We ran r2SCAN+rVV10 on BiInS3 in Pnma and found that its heat of formation is -0.62 eV atom⁻¹.
We ran r²SCAN on titanium manganese gallium carbide (TiMn$_2$GaC$_2$) in P6$_3$/mmc and found that its volumetric mass density is 6.32 g/cm³, its energy relative to competing phases is -1 meV per atom, its E$_{coh}$ per atom is 5.31 eV atom⁻¹ and its total density of states (TDOS) at E$_F$ is 0.37 per eV per atom.
We ran r²SCAN on Sc$_5$OsZn$_4$ intermetallic in P4/mmm and found that its heat of formation is -0.45 eV atom⁻¹.
When InAsS$_4$ in I$\bar{4}$ is calculated with HSE06, the theoretical smallest valence-to-conduction band separation at the same k-point is 3.31 eV and the theoretical band gap in the presence of spin-orbit coupling is 2.93 eV.
When beta-BiFeO3 in Pnma is calculated with harmonic phonons (r2SCAN+U, with PBEsol+U's Born charges), the softest zone-centre optic mode frequency (r²SCAN+U, negative when imaginary) is -24 1/cm, the max. phonon frequency at q = 0 (r2SCAN+U, without NAC) is 616 1/cm, the lowest vibrational frequency among modes that double the unit cell (r2SCAN with Hubbard U, negative for an unstable mode) is -40 1/cm, the frequency of the most unstable phonon mode from r²SCAN+U (negative, or 0 if all modes are stable) is -40 1/cm and the maximum phonon frequency ω$_{max}$ calculated with r²SCAN+U is 617 1/cm. When BiFeO3 (R3c) is measured, the highest zone-centre phonon is 598.84 cm⁻¹ (E mode, highest Raman-active mode).
We ran r2SCAN+rVV10 on La3ZnSi2 in Cmcm and found that its volumetric mass density is 5.68 g/cm³, its energy relative to competing phases is 2 meV per atom, its E$_{coh}$ per atom is 4.69 eV atom⁻¹ and its total density of states (TDOS) at E$_F$ is 0.41 per eV per atom.
We ran r²SCAN on erbium ruthenium carbide (Er$_3$RuC$_4$) in Immm and found that its width of the photon-energy interval showing hyperbolic behaviour is 0.00 eV, its CIELAB chroma is 6, its CIE L* is 69, its CIELAB red–green component is 3, its colour coordinate b* is -5 and its minimum plasma energy over polarizations is 2.20 eV.
When Ti2NbBi in P42/mmc is calculated with r2SCAN, from the optical spectrum, the Drude plasma energy ħω_p is 2.99 eV.